DFT results

We ran r2SCAN meta-GGA on δ′-Al3Li in Pm-3m, no. 221 and found that its calculated density is 2.29 g/cc, its E_compound − E_competing phases is 10 meV/atom, its cohesive energy is 3.18 eV atom⁻¹ and its Fermi-level density of states is 0.30 per eV per atom.
When orthorhombic Sn2In2Sc in Cmmm, no. 65 (wavelength: 300, thickness: 10) is calculated with PBE, for the best-conducting or the mean polarisation, the energy ħω_pl of the lowest plasma resonance (highest-conductivity or mean polarisation) is 12.43 eV.
We ran r2SCAN+rVV10 on monoclinic TlLi3Cl6 in C2/m, no. 12 and found that its frequency of the lowest-lying optical mode is 68 cm⁻¹, its wavenumber of the highest vibrational mode at the Brillouin zone center with TO–LO splitting is 361 cm⁻¹, its total width of the hyperbolic bands is 138 cm⁻¹ and its lowest polar phonon frequency is 68 cm⁻¹.
We ran r2SCAN+D4 on monoclinic PtHgO2 in C2/m, no. 12 and found that its magnetization M is 0.0 μB/atom.
We ran r2SCAN meta-GGA on hexagonal AlNiZr in P-62m, no. 189 and found that its rms electron velocity at the Fermi level is 3.94 10⁵ m/s and its plasma energy ratio max(ħω_p)/min(ħω_p) is 4.16.
We ran HSE06 hybrid DFT on hexagonal Ba3SiO in P63/m, no. 176 and found that its magnetization M is 0.0 μB/atom.
We ran GGA-PBEsol on tetragonal SnCaAs in P4/nmm, no. 129 and found that its room-temperature resistivity is 27 μΩ cm.
When monoclinic GaSr3GeN2 in P21/m, no. 11 is calculated with r2SCAN+rVV10, from the Fermi surface, the directionally averaged Drude plasma energy is 3.20 eV.
We ran GGA-PBEsol on tetragonal InCoSc2 in P4/mmm, no. 123 and found that its volume per atom is 18 Å3/atom.
When 6R-plumbous iodide is calculated with DD-r2SCANH with spin-orbit coupling, the calculated bandgap is 2.6 eV. In experiments on PbI2 (P-3m1), the band gap is 2.52 eV (bulk crystal).
We ran r2SCAN+rVV10 on SrTiCl6 in R3 and found that its calculated density is 2.70 g/cc and its cohesive energy is 4.08 eV atom⁻¹.
We ran r2SCAN+rVV10 on orthorhombic sodium triborate (NaB3O5) in Pnma, no. 62 and found that its E_f is -2.6 eV atom⁻¹. In the lab, NaB3O5 (phase not stated) shows a formation enthalpy of -2.6373 eV/atom (polycrystal, 298 K, solution calorimetry).
When Sr3H3I2Br in Pmm2 is calculated with r2SCAN+rVV10, the calculated density is 4.56 g/cc and the cohesive energy is 3.38 eV atom⁻¹.
We ran r2SCAN+rVV10 on rhombohedral mercurous perrhenate (HgReO4) in R-3, no. 148 and found that its volume per atom is 19 Å3/atom.
We ran r2SCAN, from the optical spectrum on tetragonal Ga5CoY in P4/mmm, no. 123 and found that its plasma frequency of the conduction electrons is 4.76 eV.
When hexagonal Sc3S4 in P63/m, no. 176 is calculated with a learned potential, on a structure that the potential relaxed and DFT didn't, the volume after relaxation with a machine-learning interatomic potential instead of DFT is 22.98 Å3/atom, the MLIP formation energy (MLIP-relaxed structure, no DFT relaxation) is -2.104 eV atom⁻¹ and the MLP-predicted formation energy with respect to competing phases for a structure relaxed by the MLP only, without DFT is 92 meV/atom.